{"compound": "PtTi3", "space_group": "Pm-3n, No. 223", "method": "DFT-HSE06", "calculated energy band gap [eV]": 0.00, "observed": "band gap = 0 eV (A15, a metal, no gap)"}